Crystal; Symmetry; System; Method; Remark; Result
Mg5La6Ag; Cmmm; (010) surface, 16.5 Å film; hybrid DFT (HSE06); -; average DOS within approximately ±0.2 eV of the Fermi level 0.981 states/eV per atom
double perovskite MgSm2IrO6(010) surface; -; 8.4 Å thick film; DFT (PBEsol); -; surface energy σ 1.48 J/m^2
rhombohedral Co1 Ir2 Ti4; No. 166; neutral Ti monovacancy (VTi) (7-fold site), vs. pure elements, 28 atoms/cell; BEEF-vdW; doubtful: it includes the strain energy of another functional's geometry; defect formation energy 2.26 eV
orthorhombic Hg2 Mg1 Te3(100) surface; No. 44; 9.2 Å thick film; hybrid DFT (HSE06); -; surface energy σ 0.19 J/m^2
tetragonal Nb4N3; -; Re atom occupying a Nb lattice site (ReNb) (5-fold site), 1 in every 20 substituted; DFT (r2SCAN); -; "unit-cell edge length a 4.383 angstrom; cell parameter along the c axis 8.619 angstrom; average distance from the dopant site to its 5 nearest neighbors 2.194 angstrom; relative variation of the volume per atom -0.543 %"
orthorhombic Mg3 Mn1 O4; No. 65; neutral Mn monovacancy (VMn), 32-atom host supercell; HISS; -; "theoretical HOMO-LUMO gap 2.231 eV; cell spin magnetic moment 5 Bohr magnetons; maximum local spin moment 4.429 Bohr magnetons"
hexagonal P1 Rb1 Zn1(11-20) surface; No. 187; 10.1 Å thick film; DFT (r2SCAN); -; CBM depth below vacuum 2.03 eV
InGaPSb; P3m1; (11-20) surface, 8.4 Å film; PBEsol+D3(BJ); -; CBM depth below vacuum 3.92 eV
Ti4Ir3; P63/m; neutral Ir-on-Ti antisite (next to 5 Ir and 7 Ti), 28-atom cell, Ti-rich; DFT (r2SCAN); -; defect formation energy 1.61 eV
cubic Cl6 Fr2 Ni1; No. 225; neutral Cl monovacancy (VCl), 36-atom host supercell; rMS-RPBEl; -; "theoretical maximum gap around the Fermi energy 0.748 eV; theoretical HOMO-LUMO gap 0.748 eV"
TaAl2C2; P63/mmc; -; DFT (PBEsol); doubtful: the average over energy may be far from the value at the Fermi level itself, and can even change the other way; average DOS within approximately ±0.4 eV of the Fermi level 0.231 states/eV per atom
orthorhombic Ag1 As4 Cu3 Sr2; No. 21; Li atom occupying a Cu lattice site (LiCu) (4-fold site), 1 in every 9 substituted; DFT (r2SCAN); -; "unit-cell edge length a 6.145 angstrom; b-axis lattice constant 6.175 angstrom; cell parameter along the c axis 10.33 angstrom; average distance from the dopant site to its 4 nearest neighbors 2.709 angstrom; relative variation of the volume per atom 0.678 %"